Simulation summary

We ran r²SCAN+rVV10 on Nb on Ge's site in α-GeSe in Pnma and found that its Q_Bader(Nb), q = +2 is 1.54 e, its Q_Bader(Nb), q = +1 is 1.40 e, its Q_Bader(Nb), q = 0 is 1.23 e, its Q_Bader(Nb), q = -1 is 1.20 e and its Q_Bader(Nb), q = -2 is 1.14 e. When adjacent substitutional niobium (on the molybdenum site) and oxygen (on the tellurium site) in free-standing monolayer 2H-MoTe2 is calculated with HSE06 (remark: such sites, shapes and spins missed their lab check), the q_Bader(Nb), charge state -1 is 1.44 e, the distance from O to the nearest Nb atom, charge state q = -1 is 2.03 Å and the q_Bader(O), charge state -1 is -1.17 e.